Computed values

Ni4H [P-43m]; r2SCAN; total magnetic moment per atom: 0.5 μB per atom
Mn4FeBe7 [P-3m1]; r2SCAN; total magnetic moment per atom: 0.0 μB per atom